Simulation summary

removal of the CH₃N(CH₂)CH₂CH(CH₃)O ligand from adsorbed Ni(CH₃N(CH₂)CH₂CH(CH₃)O) on Ni(111) to form Ni* + CH₃N(CH₂)CH₂CH(CH₃)O*
functional: harmonic transition-state theory on r2SCAN+rVV10//rev-vdW-DF2
remark: the same calculation in rev-vdW-DF2 missed its lab check on barriers; DFT didn't follow the whole path
log10 of the forward rate constant in s⁻¹ (200 °C): 6.3
log10 of the forward rate constant in s⁻¹ (300 °C): 7.2
log10 of the forward rate constant in s⁻¹ (400 °C): 7.9
log10 of the backward rate constant in s⁻¹ (300 °C, per site at unit coverages): 9.7

vacancy-compensated Sc-doped Pca2₁ Hf₀.₅Zr₀.₅O₂, Sc on 12.5% of cation sites and vacancies on 3.12% of O sites, clamped to the polar phase's (001) plane at -2% biaxial strain, in its own lowest orientation, one quasi-random Hf14Zr14Sc4O62 cell
functional: r2SCAN+rVV10
effective coordination number of O: 3.4
mean bond length of O: 2.127 Å

Si in Fd-3m, interstitial W at the perfect 60° dislocation, Burgers vector 1/2⟨110⟩, line along ⟨110⟩, glide plane (111), core structure: glide set, with a 5/7 ring and its core atoms paired along the line, one defect per 15.4 Å of line
functional: HSE06 on r2SCAN geometries
remark: the same calculation in r2SCAN missed its lab check
binding energy to the dislocation (positive if they attract, Fermi level 0.23 eV above the valence band): 0.61 eV
binding energy to the dislocation (positive if they attract, Fermi level 0.73 eV above the valence band): 0.65 eV

stibnite Sb2S3 in Pnma, Bi on S's site, on the 4c site with 3 Sb neighbours at a mean 2.75 Å
functional: DFT-HSE06
remark: spin-orbit coupling matters here, and is left out; not checked against measurements
transition level above valence band (+5/+3): 0.42 eV
transition level below conduction band (+5/+3): 1.42 eV

clean ZrN(100) surface, ordered monolayer of the carboxylic acid C19H38O2 (R-COOH → RCOO* + ½ H2, R = octadecyl), 3.82 molecules per nm², 2 per cell
functional: optB88-vdW on rev-vdW-DF2 geometries
remark: this kind of calculation missed its lab check; such changes were mostly too negative; noisy by about 0.05 eV
change in work function on coating: 0.20 eV

a Ge dangling bond (backed by two Ge and one Si) near the interface of SiO2 on relaxed Si0.25Ge0.75(001), 0.5 Å into the Si0.25Ge0.75 from interface 2, total charge +1, reaction: Ge-H → bare Ge + H in a nearby bond
functional: DFT-r2SCAN
remark: one path at one site in one model; a carrier stays in the bands, so the reacting atoms have another charge; the same calculation in HSE06 missed its lab check
reaction energy (final less initial state): 1.37 eV

tetragonal HfSiO₄ in I4₁/amd, boron–fluorine defect pair (BSi–FO), charge -1, spin 1/2, about Cs symmetry, nucleus: B with 3 O at 1.44 to 1.46 Å, part of the defect and with the most spin
functional: DFT-HSE06
remark: this charge is never the stable one; in a test radical the isotropic part was over 25% off the all-electron value
principal ¹¹B hyperfine value (smallest in size): 152 MHz
principal ¹¹B hyperfine value (middle in size): 153 MHz
principal ¹¹B hyperfine value (largest in size): 234 MHz
core-polarization part of the isotropic ¹¹B hyperfine coupling: -30.5 MHz

volume diffusion of cobalt in iridium
functional: DFT-PBEsol
remark: the same calculation in r2SCAN missed its lab check
energy of the substitutional Co above the most stable state of Co there: 0.00 eV
energy of the pair of substitutional Co and a vacancy on Ir sites above the most stable state of Co there: 1.91 eV

bare monoclinic ZrO2(-111), C atom (bonded to 2 H, C and Ga, and to Zr of the surface) of intact adsorbed GaEt3, coverage 0.75 per nm²
functional: r2SCAN ΔSCF on r2SCAN+rVV10 geometries
remark: not checked against measurements
core-level C 1s binding-energy shift (relative to C bonded to 2 H, C and Ga in gaseous GaEt3): -0.91 eV
initial-state part of the C 1s shift (relative to C bonded to 2 H, C and Ga in gaseous GaEt3): 0.38 eV
final-state (screening) part of the C 1s shift (relative to C bonded to 2 H, C and Ga in gaseous GaEt3): -1.29 eV

TaCl₅ on θ-TaN(0001), clean Ta-terminated slab, coverage 1.12 per nm², intact
functional: r2SCAN+rVV10
remark: partly dissociated, with a bond stretched by over 18%; the surface is metastable, as it has a lower form; at best metastable, as a reacted form is lower in r2SCAN+rVV10
net Bader charge on the adsorbate: -1.78 e
work function change on adsorption: 0.00 eV

oxygen vacancy in amorphous mixed Ga–Zn oxide, metal ratio Ga:Zn = 5:1, 174-atom sample no. 4
functional: DFT-r2SCAN
remark: a learned potential made the glass; not checked against measurements
mean energy over all O sites, relative to the most stable form found (charge +2, each only locally relaxed): 1.59 eV

gas-phase dissociative ionization e⁻ + CoFCl(tmeda) → CoF(tmeda) + Cl⁺ + 2 e⁻, tmeda: tetramethylethylenediamine
functional: ωB97M-V//ωB97X-D3(BJ)
remark: not checked against measurements
thermochemical threshold energy at 0 K: 17.54 eV

B3 AlAs, sulfur interstitial (Sᵢ), in the lowest form on its migration path
functional: DFT-PBEsol
remark: not checked against measurements
relaxation volume (charge 0): 18.7 Å³

monoclinic BiSbTe₃ in P2/m, tin replacing tellurium (SnTe), an ordered alloy, on the 2n site with 1 Sb + 2 Bi neighbours at a mean 3.04 Å
functional: DD-RSH-CAM
remark: an unsure finite-size correction; spin-orbit coupling matters here, and is left out; a charge may not be stable; this method missed its lab check
transition level above valence band (+2/0): 0.04 eV
transition level below conduction band (+2/0): 0.43 eV

4H-SiC, carbon–oxygen defect pair (Cᵢ–Oᵢ), 4H polytype, charge -2, on the C site with 4 Si at 1.88 to 1.90 Å, atom: O with 1 C at 1.44 Å and 3 Si at 1.86 to 2.01 Å, part of the defect
functional: PBEsol ΔSCF on r2SCAN geometries
remark: such values missed their lab check
core-level O 1s binding-energy shift (relative to O on C's site at charge +2): -3.46 eV

Ru(hfac)2(CO)2 adsorbed on Ru(0001) precovered with 23.9 B per nm², 1.59 nm² cell, hfac: hexafluoroacetylacetonate
functional: rev-vdW-DF2
remark: this method missed its lab check on clean surfaces; the search may have missed a lower arrangement of the layer; the clean surface was searched harder than the layer
change in adsorption energy from the clean surface (positive if weaker): 2.15 eV

Ti vacancy in a stack of amorphous ZrO2 between TiN(001) electrodes with 5.2 more O per nm², in the electrode's outer plane at interface 1, at a site bonded to 5 N + 1 O, 8.6×10¹³ per cm²
functional: LAK
remark: one site in one model; includes another atom's leaving its site; includes a wider rearrangement of the stack; another form of the defect shifts it differently; only its sign was checked against measurements
shift of the electron barrier (positive if the effective work function rises): 0.01 eV

amorphous In-Zn oxide (In:Zn = 1:1), Zn atom (bonded to 4 O; 3.28 Å from the defect) at an O vacancy holding one H (charge +1; as H on metal; the missing O was bonded to 1 In and 3 Zn; nearest metals In at 1.8 Å, Zn at 2.1 Å, Zn at 2.3 Å, Zn at 3.1 Å and Zn at 3.3 Å)
functional: DFT-r2SCAN
remark: not checked against measurements; a learned potential made the glass; includes a lasting rearrangement of the glass; without the cell's charged background, about 0.2 eV higher per unit of positive charge; with the core hole its sign may differ
initial-state Zn 1s binding-energy shift (relative to its element's mean in the defect-free film): 0.05 eV
initial-state Zn 1s binding-energy shift (relative to the same atom without the defect): 0.05 eV

zincite (ZnO), arsenic replacing oxygen (AsO), net spin 0 μB at charge +3 and 1 μB at charge +2
functional: HISS
remark: it has rearranged away from the named sites; the same atoms are lower as another defect; a lower electronic state was found; one charge is never the lowest (negative U); one vibration describes it poorly; from an extrapolated curve; such values missed their lab check
Huang Rhys factor (charge +2, from the geometry of charge +3): 87

θ-Al₂O₃, silicon–silicon defect pair (SiAl–SiAl), charge -1, spin 1/2, on the Al site with 4 O at a mean 1.77 Å and the Al site with 6 O at a mean 1.93 Å, about Cs symmetry, nucleus: Si with 3 O at 1.67 to 1.70 Å and 1 Si at 2.23 Å, part of the defect and with the most spin
functional: DFT-HSE06
remark: this charge is never the stable one; the isotropic part lacks core polarization
principal ²⁹Si hyperfine value (smallest in size): -64.9 MHz
principal ²⁹Si hyperfine value (middle in size): -66.3 MHz
principal ²⁹Si hyperfine value (largest in size): -120 MHz

bare GaAs(110), band of the antisymmetric C-H stretch of CH3 bonded to N (the higher in wavenumber of 2 such; 2 modes per cell) at the reacting site after the step SiMe3(NMe2) → SiMe3* + NMe2*, 1.4 nm² cell
functional: r2SCAN+rVV10
remark: the product may have lower forms
mean length of the stretching bonds: 1.095 Å
Cartesian force constant between the bond's two atoms (along the bond): 28.9 eV/Å²

*AlH(CH₃)₂ → *AlH(CH₃) + *CH₃ on IrAl(110) (Al/Ir-terminated, Ir precoverage 15.6 nm⁻²), 1.02 nm² cell
functional: harmonic transition-state theory on RPBE//rev-vdW-DF2
remark: further bonds break past the saddle
log10 of the reaction probability per collision from the gas (300 °C): 0.0

reaction of SiHCl₃ with PH₃ to form PH₂SiHCl₂ and HCl in the gas phase
functional: transition-state theory with Eckart tunneling on ωB97M-V//ωB97X-D3(BJ)
remark: this method missed its lab check on rates
log10 of the reaction probability per collision (100 °C, high-pressure limit): -27.9
log10 of the reaction probability per collision (200 °C, high-pressure limit): -22.8
log10 of the reaction probability per collision (300 °C, high-pressure limit): -19.5
log10 of the reaction probability per collision (400 °C, high-pressure limit): -17.1

cyclo-C(O)CH₂CH₂CCHCH₂CH₂CH adsorbed on Pt(111)
functional: optB88-vdW//rev-vdW-DF2
remark: the same calculation in rev-vdW-DF2 missed its lab check
formation energy (against H2O(g), CH4(g) and H2(g)): 7.30 eV